Computed values

crystal & space group & method & result \\
\hline
BiInTeO6 & P-31c & r²SCAN & mean Bader basin volume (Bi) 18.2 Å³; mean Bader basin volume (In) 11.8 Å³; mean Bader basin volume (Te) 8.6 Å³; mean Bader basin volume (O) 14.3 Å³ \\
Al10 O19 Si2 & Cmc2_1, no. 36 & r²SCAN shifted to the HSE06 gap & refractive index at 589 nm (along a) 1.62; refractive index at 589 nm (along b) 1.62; refractive index at 589 nm (along c) 1.63 \\
C18H10S2 & P2_1/c, no. 14 & r²SCAN+rVV10 shifted to the HSE06 gap & refractive index at long wavelengths 2.12; electronic permittivity 4.49; refractive index at 589 nm 2.32; birefringence at long wavelengths 0.726; birefringence at 589 nm 0.956; onset of direct absorption at 1 per μm 2.63 eV \\
As4 Hf2 Ni2 Pd2 V1 & Pm, no. 6 & r²SCAN & plasma frequency 1.37 eV; rms Fermi velocity 2.15 ×10⁵ m/s; resistivity times mean free path 58.6 ×10⁻¹⁶ Ω m²; lowest plasma frequency 0.61 eV; highest plasma frequency 2.00 eV; resistivity times mean free path along best axis 28.4 ×10⁻¹⁶ Ω m² \\